Calculated properties

Formula  Case  Theory  Remark  log10 of the surface reaction rate constant relative to the adsorbed state, k in s⁻¹, T = 250 °C
bare W(110)  reaction [C6H5N]H* + Mo(NMe2)4 → [C6H5N]Mo(NMe2)3* + HNMe2 (Mo(NMe2)4 = tetrakis(dimethylamido)molybdenum) at a full inhibitor layer of aniline (bound by aniline → C6H6N* + ½ H2; 2.7 per nm²), 1.48 nm² cell, gas at 10 Pa  transition-state theory on optB88-vdW//r2SCAN+rVV10  not checked against measurements; with estimated vibrations  -4.2
a-HfO₂ with a surface OH coverage of 6.7 per nm²  reaction OctSH → C8H17S* + H* (by S-H scission; OctSH = 1-octanethiol), 2.39 nm² cell, gas at 10 Pa  transition-state theory on ωB97M-V//r2SCAN+rVV10  r2SCAN+rVV10 missed its lab check on sticking probabilities; one patch of a glass that a learned potential made; with estimated vibrations  7.5
bare Ru(0001)  reaction [C9H21NO3Si]H* + Ru(EtCp)2 → [C9H21NO3Si]Ru(EtCp)* + EtCpH (Ru(EtCp)2 = bis(ethylcyclopentadienyl)ruthenium) at a full inhibitor layer of (3-aminopropyl)triethoxysilane (bound by APTES → SiC9H22NO3* + ½ H2; 1.3 per nm²), 1.57 nm² cell, gas at 10 Pa  transition-state theory on rev-vdW-DF2//r2SCAN+rVV10  not checked against measurements; from a constrained structure, not a true saddle; with estimated vibrations  -10.5
amorphous SiO2 with 4.1 OH per nm², carrying the product of O-H* + Mo(MeCp)(CO)2(NO) → O-Mo(CO)2(NO)* + MeCpH  reaction Mo(CO)2(NO)* + H2 → MoH(CO)2(NO)* + H* (with that H on an atom that held the fragment), 1.45 nm² cell, gas at 10 Pa  transition-state theory on ωB97M-V//r2SCAN+rVV10  not checked against measurements; one patch of a glass that a learned potential made; the slab has a lower form; with estimated vibrations  4.1